Task: estimate the PBEsol+DMFT result for substitutional vanadium on the In site (4-fold site) in TlSe-type indium(II) telluride (sublattice concentration 1/16).
Answer: maximum PM-phase persistent d-shell moment 2.404 μ_B and largest equal-time local magnetic moment of any d shell 2.721 μ_B

Q: What does DFT-PBEsol give for As substituting for Sn in D019 Ti3Sn (P63/mmc) (1 in 6)?
A: The substitution energy E<sub>sub</sub> is -0.48 eV.

Task: estimate the rVV10 result for substitutional Pb on the Hg site (Pb<sub>Hg</sub>) in cinnabar-type mercury(II) selenide (sublattice concentration 1/12).
Answer: substitution energy E<sub>sub</sub> -0.46 eV

Q: What does DFT-HSE06 give for a neutral vacancy on the Al sublattice (V<sub>Al</sub>) (5-fold site) in La<sub>2</sub>Pt<sub>4</sub>GaAl<sub>3</sub> (P-4m2) (pure-element reservoirs, 40-atom supercell) (remark: doubtful: it includes the strain energy of another functional's geometry)?
A: The formation energy is 2.35 eV.

Task: estimate the DFT-HSE06 result for substitutional B on the C site (B<sub>C</sub>) in CaFeCoC<sub>2</sub> (I-4m2) (25% B doping).
Answer: electronic DOS in a window of about ±0.4 eV centered on the Fermi energy 0.203 states/eV per atom

Q: What does r2SCAN+SOC give for SrPt2CuSi2 (P-3m1)?
A: The electronic DOS in a window of about ±0.2 eV centered on the Fermi energy is 0.332 states/eV per atom.

Q: What does DFT (LDA) give for a (0001)-oriented surface of PtAu<sub>2</sub> (P-3m1) (14.1 Å thick film)?
A: The workfunction is 5.49 eV.

Q: What does SevenNet-0 (machine-learned potential) give for MgHgSi<sub>2</sub>As<sub>4</sub> (Ama2)?
A: The G<sub>VRH</sub> is 12.40 GPa, the polycrystalline Young's modulus (Hill) is 34.47 GPa, the Poisson's ratio (Hill) is 0.390, the polycrystalline longitudinal sound velocity is 3.789 km s⁻¹, the transverse elastic wave velocity in the polycrystal is 1.609 km s⁻¹ and the elastic Debye temperature θ<sub>D</sub> is 184.8 K.